Computed values

With r2SCAN-D4//ωB97X-D3(BJ), we obtain for the gas-phase dissociative electron attachment e⁻ + ScH(NEtMe)2 → ScH(NEtMe) + NEtMe⁻ (remark: not checked against measurements) a thermochemical threshold at 0 K of 3.09 eV.

Calculations on the gas-phase dissociative ionization e⁻ + PhPO3H2 → Ph⁺ + PO(OH)2 + 2 e⁻ (parent molecule: phenylphosphonic acid) with CCSD(T)//ωB97X-D3(BJ) (remark: not checked against measurements) yield a thermochemical threshold at 0 K of 12.65 eV.

With CCSD(T)//ωB97X-D3(BJ), we obtain for the gas-phase dissociative electron attachment e⁻ + InMe(OtBu) → In(OtBu)⁻ + CH3 (remark: not checked against measurements) a thermochemical threshold at 0 K of 0.45 eV.

Calculations on the gas-phase dissociative ionization e⁻ + MgCp(NEt2) → Mg(NEt2)⁺ (rearranged) + Cp + 2 e⁻ with B2GP-PLYP-D3(BJ)//ωB97X-D3(BJ) (remark: not checked against measurements) yield a thermochemical threshold at 0 K of 10.22 eV.

Calculations on the gas-phase dissociative ionization e⁻ + Cr(CO)4(NMe3) → Cr(CO)3(NMe3)⁺ + CO + 2 e⁻ with r2SCAN-D4//ωB97X-D3(BJ) (remark: not checked against measurements; a ground state's spin is unsure) yield a thermochemical threshold at 0 K of 8.43 eV.

Calculations on the gas-phase dissociative ionization e⁻ + Nb(O)HEt2 → Nb(O)HEt⁺ + C2H5 + 2 e⁻ with PBE0-D3(BJ)//ωB97X-D3(BJ) (remark: not checked against measurements) yield a thermochemical threshold at 0 K of 9.85 eV.

Calculations on the gas-phase ion-pair formation e⁻ + Hf(iPr)(NMe2)3 → Hf(iPr)(NMe2)2⁺ (rearranged) + NMe2⁻ + e⁻ with ωB97M-V//ωB97X-D3(BJ) (remark: not checked against measurements) yield a thermochemical threshold at 0 K of 9.08 eV.

With PBE0-D3(BJ)//ωB97X-D3(BJ), we obtain for the gas-phase dissociative ionization e⁻ + TePhCl → TePh⁺ + Cl + 2 e⁻ (remark: not checked against measurements) a thermochemical threshold at 0 K of 10.44 eV.

Calculations on the gas-phase dissociative ionization e⁻ + YCl3(PMe3) → YCl2(PMe3) + Cl⁺ + 2 e⁻ with B2GP-PLYP-D3(BJ)//ωB97X-D3(BJ) (remark: not checked against measurements) yield a thermochemical threshold at 0 K of 18.70 eV.

Calculations on the gas-phase dissociative electron attachment e⁻ + Cr(CO)4(PMe3) → Cr(CO)3(PMe3)⁻ + CO with ωB97M-V//ωB97X-D3(BJ) (remark: not checked against measurements; a ground state's spin is unsure) yield a thermochemical threshold at 0 K of 0.81 eV.

With ωB97M-V//ωB97X-D3(BJ), we obtain for the gas-phase dissociative ionization e⁻ + Fe(C2Me2)(CO)4 → Fe(C2Me2)(CO)3⁺ + CO + 2 e⁻ (C2Me2: 2-butyne) (remark: not checked against measurements; far from the other functionals; the double hybrid and the other functionals disagree; a ground state's spin is unsure) a thermochemical threshold at 0 K of 7.27 eV.

With ωB97M-V//ωB97X-D3(BJ), we obtain for electron-impact ion-pair formation from gas-phase SeCl(NiPr2) giving Se(NiPr2)⁺ and Cl⁻ (remark: not checked against measurements) a thermochemical threshold at 0 K of 6.28 eV.

Calculations on the gas-phase ion-pair formation e⁻ + B(iPr)3 → B(iPr)2⁺ + iPr⁻ + e⁻ with r2SCAN-D4//ωB97X-D3(BJ) (remark: not checked against measurements) yield a thermochemical threshold at 0 K of 9.88 eV.

Calculations on electron-impact ion-pair formation from gas-phase AsCl2(NiPr2) giving AsCl(NiPr2)⁺ and Cl⁻ with ωB97M-V//ωB97X-D3(BJ) (remark: not checked against measurements) yield a thermochemical threshold at 0 K of 6.33 eV.

With B2GP-PLYP-D3(BJ)//ωB97X-D3(BJ), we obtain for the gas-phase dissociative ionization e⁻ + Ni(OH)(dmamp) → Ni(dmamp) + OH⁺ + 2 e⁻ (dmamp: 1-dimethylamino-2-methyl-2-propoxo) (remark: not checked against measurements; spin-contaminated; an electronic state is unsure) a thermochemical threshold at 0 K of 17.75 eV.

With PBE0-D3(BJ)//ωB97X-D3(BJ), we obtain for the gas-phase dissociative ionization e⁻ + TeCl(OSiMe3) → TeCl + OSiMe3⁺ (rearranged) + 2 e⁻ (remark: not checked against measurements) a thermochemical threshold at 0 K of 8.77 eV.

With ωB97M-V//ωB97X-D3(BJ), we obtain for the gas-phase DEA channel Cr(CO)4(PH3) + e⁻ → Cr(CO)4⁻ + PH3 (remark: not checked against measurements) a thermochemical threshold at 0 K of -0.24 eV.

With CCSD(T)//ωB97X-D3(BJ), we obtain for the gas-phase dissociative ionization e⁻ + HfCl3(NCO) → HfCl3⁺ + NCO + 2 e⁻ (remark: not checked against measurements) a thermochemical threshold at 0 K of 13.25 eV.

Calculations on the gas-phase dissociative electron attachment e⁻ + WCl5(NEt2) → WCl4(NEt2) + Cl⁻ with PBE0-D3(BJ)//ωB97X-D3(BJ) (remark: not checked against measurements) yield a thermochemical threshold at 0 K of -1.31 eV.

With CCSD(T)//ωB97X-D3(BJ), we obtain for the gas-phase dissociative ionization e⁻ + BMe3(SMe2) → BMe2(SMe2)⁺ + CH3 + 2 e⁻ (remark: not checked against measurements) a thermochemical threshold at 0 K of 8.72 eV.

With PBE0-D3(BJ)//ωB97X-D3(BJ), we obtain for the gas-phase ion-pair formation e⁻ + HfI(NMe2)3 → HfI(NMe2)2⁻ + NMe2⁺ (rearranged) + e⁻ (remark: not checked against measurements) a thermochemical threshold at 0 K of 9.60 eV.

Calculations on the gas-phase dissociative electron attachment e⁻ + TiCl3(dmae) → TiCl3⁻ + dmae (dmae: 2-dimethylaminoethoxo) with B2GP-PLYP-D3(BJ)//ωB97X-D3(BJ) (remark: not checked against measurements) yield a thermochemical threshold at 0 K of 2.80 eV.